{"compound": "Bi2TbTl3Se6", "space_group": "C2/m", "method": "r2SCAN+rVV10", "nearest neighbours (Tb–Se) [Å]": 2.89, "nearest neighbours (Bi–Se) [Å]": 2.94, "nearest neighbours (Tl–Se) [Å]": 3.25}
{"compound": "GaAuCu2Sc4", "space_group": "R-3m", "method": "r²SCAN", "nearest neighbours (Sc–Cu) [Å]": 2.79, "nearest neighbours (Sc–Au) [Å]": 2.86, "nearest neighbours (Sc–Ga) [Å]": 2.86}
{"compound": "Sc8Te", "space_group": "I4/mmm", "method": "r²SCAN", "nearest neighbours (Sc–Sc) [Å]": 3.16, "nearest neighbours (Sc–Te) [Å]": 3.18}
{"compound": "Ba3CaMg", "space_group": "Cmcm", "method": "r²SCAN", "nearest neighbours (Ba–Ca) [Å]": 3.92, "nearest neighbours (Ba–Mg) [Å]": 3.92}
{"compound": "ScNiIrIn", "space_group": "F-43m", "method": "r²SCAN", "nearest neighbours (Ni–In) [Å]": 2.75, "nearest neighbours (Sc–Ir) [Å]": 2.75, "nearest neighbours (Sc–Ni) [Å]": 2.75}
{"compound": "C10H10CuN2O6P2", "space_group": "P-1", "method": "r2SCAN+rVV10", "nearest neighbours (H–O) [Å]": 1.01, "nearest neighbours (H–C) [Å]": 1.08, "nearest neighbours (N–C) [Å]": 1.34, "nearest neighbours (P–O) [Å]": 1.49, "nearest neighbours (Cu–O) [Å]": 1.95}
{"compound": "Sr2ZnBr6", "space_group": "P21/c", "method": "r2SCAN+rVV10", "nearest neighbours (Zn–Br) [Å]": 2.53, "nearest neighbours (Sr–Br) [Å]": 3.06}
{"compound": "CaRh2Ge", "space_group": "P63/mmc", "method": "r²SCAN", "nearest neighbours (Rh–Ge) [Å]": 2.45, "nearest neighbours (Ca–Rh) [Å]": 3.08, "nearest neighbours (Ca–Ca) [Å]": 3.20}